Simulation summary

Nb10MnRe (space group I4/mmm) was studied in r²SCAN, where its density of states within about 0.4 eV of the Fermi level equals 0.922 states/eV per atom, its highest zone-centre vibration of the computed cell equals 252.0 cm⁻¹ and its energy of mixing from Nb5Mn and Nb5Re in the P4/mmm structure equals 3.807 meV/atom.